First-principles data

When GePb3C3Sn (space group Amm2, No. 38) is calculated with HISS, the min. optical phonon freq. at Γ (imag. as negative) is 28.62 cm⁻¹.
When AuH4WNS4 (space group I-4, No. 82) (constrained to the AgH4WNS4 lattice) is calculated with HSE06+D3(BJ), the min. optical phonon freq. at Γ (imag. as negative) is -177.3 cm⁻¹.
We ran PBEsol on wolframite-type MoNiO4 ((001) in-plane biaxial strain of -3%, no out-of-plane cell relaxation) (remark: not the ground state) and found that its min. optical phonon freq. at Γ (imag. as negative) is 125.8 cm⁻¹.
We ran HSE06 on orthorhombic TaLaO4 (biaxially strained by -1.5% in the (100) plane) and found that its min. optical phonon freq. at Γ (imag. as negative) is 43.20 cm⁻¹.
We ran HSE06 on Ti3HfAl2C2 (space group P3m1) and found that its min. optical phonon freq. at Γ (imag. as negative) is 83.61 cm⁻¹.
We ran PBEsol on K2NbF4 (space group I4/mmm) and found that its min. optical phonon freq. at Γ (imag. as negative) is -90.59 cm⁻¹.
When Cd4HgSeTe4 (space group I-4) (-2.4% uniaxial strain along [110]) is calculated with PBEsol, the min. optical phonon freq. at Γ (imag. as negative) is 31.96 cm⁻¹.
When AlSrNaH6 (space group F-43m, No. 216) (under +3% shear between [001] and [110]) is calculated with r²SCAN+D4, the min. optical phonon freq. at Γ (imag. as negative) is -53.33 cm⁻¹, the ε_∞ (isotropic average) is 3.591 and the directionally averaged long-wavelength refractive index is 1.895.